AgAuNi4Sn4 (space group Pm), As substituting for Sn (site 2 of 4), 25% As | r2SCAN meta-GGA | DOS near EF (about ±0.4 eV) 0.392 states/eV per atom
Ga3InSe4 (space group No. 8), atomically thin sheet, 1-layer slab | HSE06@PBE | calculated direct gap Eg,dir 2.705 eV
Ga2In2SSe3 (space group No. 8), atomically thin sheet, number of layers: 2 | PBE0@PBE | calculated direct gap Eg,dir 2.620 eV
Ba2ZnMoO6 (space group Fm-3m), (110) surface, 5.8 Å film | GGA-PBE | electron affinity 3.16 eV
Ni3Au2 (space group R-3m) | GGA-PBEsol | unit-cell parameter a 2.720 Å | unit-cell edge length c 31.28 Å | density 14.17 g/cc | average nearest-neighbor distance ⟨dNN⟩ 2.549 Å | minimum nearest-neighbour distance 2.388 Å
zinc silicon arsenide (ZnSiAs2) (space group No. 24), neutral Zn vacancy defect, -1% biaxial strain in the (100) plane of the ordered structure, 32-atom supercell | GGA-PBEsol | calculated largest energy gap near the Fermi level 0.952 eV | calculated HOMO-LUMO gap 0.000 eV [lab value: undoped ZnSiAs2 (chalcopyrite, I-42d): band gap 1.7 eV (300 K, direct)]
C2Cs2Pt (space group No. 164), neutral Cs vacancy defect, 30-site supercell | GGA-PBE | net spin magnetic moment per cell 1 μ_B | largest atomic spin magnetic moment 0.103 μ_B
VS2 (space group P-3m1), sheet, 2 layers | PBE+D3(BJ) | cleavage energy Ecl 0.64 J/m²
HfO8TiV2 (space group No. 6) | LAK | DOS near EF (about ±0.4 eV) 0.105 states/eV per atom | spin polarisation of the electronic states near the Fermi level 99.66 % | largest atomic spin magnetic moment 1.062 μ_B
FeNiPd(010) (space group No. 44), film 5.3 angstroms in thickness | GGA-PBEsol | magnetic moment per atom 1.38 μB/atom
Cu3InO2 (space group No. 166) | PBE+D3 | DOS near EF (about ±0.2 eV) 0.084 states/eV per atom
AsFePt (space group No. 189) | GGA-PBE | magnetic moment per atom 0.92 μB/atom
HfO4W (space group No. 47) | WC | DOS near EF (about ±0.4 eV) 0.494 states/eV per atom
Ga2O3 (space group Ia-3) | r2SCAN+rVV10 | formation enthalpy -2.12 eV/atom [lab value: Ga2O3 (C2/m): formation enthalpy -1079.5 kJ/mol]
Be3MgO4 (space group I-42m) | r2SCAN+D4 | calculated largest energy gap near the Fermi level 6.696 eV | calculated HOMO-LUMO gap 6.696 eV
In2SSe (space group No. 160), atomically thin sheet, 1-layer slab | SevenNet-0+D3(BJ) (machine-learned potential) | cleavage energy Ecl 0.30 J/m²
C2TiW(11-20) (space group No. 166), film 7.6 angstroms in thickness | revPBE | work function φ 3.98 eV
cubic cesium hexabromostannate(111), film 6.2 angstroms in thickness | GGA-PBEsol | average nearest-neighbor distance ⟨dNN⟩ 2.857 Å | distance between the top and bottom atomic planes of the slab 3.028 Å | minimum nearest-neighbour distance 2.626 Å
NbSe2 (space group P63/mmc), sheet, 1 layer | optB88-vdW | cleavage energy Ecl 0.43 J/m²
CGeSi2(11-20) (space group No. 156), film 6.8 angstroms in thickness | PET-OMAD-S (machine-learned potential) | surface formation energy 0.56 J/m²
ZB indium phosphide | HSE06@PBE | calculated direct gap Eg,dir 1.074 eV [lab value: band gap 1.35 eV (cubic (-43m))]
Ga5P2As3 (space group R3m), (11-20) surface, 3.9 Å film | r2SCAN meta-GGA | electron affinity 3.61 eV
InO3Sc(11-20) (space group No. 161), film 10.9 angstroms in thickness | HSE06 hybrid DFT | calculated energy band gap 3.33 eV
Si2TiZr (space group No. 31) | GGA-PBE | average volume per atom 16.4 A^3/atom